DFT results

Compound & Case & Functional & Remark & ν̃_harm of the band's lowest-wavenumber component [cm^-1] & Harmonic vibrational frequency of the band's highest mode [cm^-1] \\
\hline
α-cristobalite SiO$_2$(101) slab bearing 4.9 single silanols (≡Si-OH) per square nanometer of surface & band of the antisymmetric C-H stretch of CH3 bonded to C (2 modes per cell) at the reacting site after the step O-MoCl4* + AlEt3 → O-MoEtCl3* + AlEt2Cl (earlier: MoCl5 binds at O-H and loses Cl as HCl), 1.6 nm² cell & r²SCAN+rVV10 & such values missed their lab check in r2SCAN+rVV10; the product may have lower forms & 3083 & 3108 \\